Mg6Ag10In (space group P-31m) was studied in r²SCAN, where its interband ε2 (3 eV) equals 4.4 and its interband ε2 (5 eV) equals 2.6. Sr3Pt8Au (space group R3m) was studied in r²SCAN, where its interband ε2 (3 eV) equals 13 and its interband ε2 (5 eV) equals 5.5. Within r²SCAN, Ca8Ag2Sn (space group C2/m) is found to have an interband ε2 (0.5 eV) of 62, an interband ε2 (0.75 eV) of 48, an interband ε2 (1 eV) of 37, an interband ε2 (1.25 eV) of 23, an interband ε2 (1.5 eV) of 18 and an interband ε2 (2 eV) of 9.4. NiCu12Au3 (space group P4/mmm) was studied in r²SCAN, where its interband ε2 (3 eV) equals 7.6 and its interband ε2 (5 eV) equals 5.4. Within r²SCAN, Sc2Pd2Au (space group C2/c) is found to have an interband ε2 (3 eV) of 12 and an interband ε2 (5 eV) of 8.3. Within r²SCAN, Ba2Zn4Ga3Si (space group P-4m2) is found to have an interband ε2 (3 eV) of 15 and an interband ε2 (5 eV) of 5.7. Within r²SCAN, Sr2Pd4CuAs3 (space group P-4m2) is found to have an interband ε2 (0.5 eV) of 40, an interband ε2 (0.75 eV) of 25, an interband ε2 (1 eV) of 21, an interband ε2 (1.25 eV) of 17, an interband ε2 (1.5 eV) of 15 and an interband ε2 (2 eV) of 13. SrNi2Sn (space group Pmma) was studied in r²SCAN, where its interband ε2 (3 eV) equals 7.2 and its interband ε2 (5 eV) equals 5.2. HfAgZn11 (space group C2/m) was studied in r²SCAN, where its interband ε2 (0.5 eV) equals 74, its interband ε2 (0.75 eV) equals 61, its interband ε2 (1 eV) equals 43, its interband ε2 (1.25 eV) equals 29, its interband ε2 (1.5 eV) equals 25 and its interband ε2 (2 eV) equals 27. Within r2SCAN+rVV10, Ba3Ag2As4 (space group C2/m) is found to have an interband ε2 (3 eV) of 11 and an interband ε2 (5 eV) of 6.5. Within r²SCAN, Ti2Ni4GaAl (space group P4/mmm) is found to have an interband ε2 (0.5 eV) of 35, an interband ε2 (0.75 eV) of 43, an interband ε2 (1 eV) of 26, an interband ε2 (1.25 eV) of 13, an interband ε2 (1.5 eV) of 10 and an interband ε2 (2 eV) of 17. Within r²SCAN, Cr4Al3 (space group I4/mmm) is found to have an interband ε2 (3 eV) of 23 and an interband ε2 (5 eV) of 9.0. ScTi2Al5 (space group I4/mmm) was studied in r²SCAN, where its interband ε2 (0.5 eV) equals 45, its interband ε2 (0.75 eV) equals 33, its interband ε2 (1 eV) equals 42, its interband ε2 (1.25 eV) equals 38, its interband ε2 (1.5 eV) equals 35 and its interband ε2 (2 eV) equals 22. Within r2SCAN+rVV10, TlSn2Cl6 (space group C2/m) is found to have an interband ε2 (3 eV) of 0.44 and an interband ε2 (5 eV) of 2.1. Within r²SCAN, NbNiRh (space group Amm2) is found to have an interband ε2 (3 eV) of 27 and an interband ε2 (5 eV) of 12. Within r²SCAN, Cu5AlGe (space group P4/mmm) is found to have an interband ε2 (3 eV) of 7.7 and an interband ε2 (5 eV) of 7.0.